Simulation summary

yttrium scandium indium nitride YScInN$_{3}$ (space group Imm2) by MACE-MPA-0+D3(BJ) (machine-learned potential) (remark: without LO-TO splitting) -> ω$_{max}$(Γ) 527 1/cm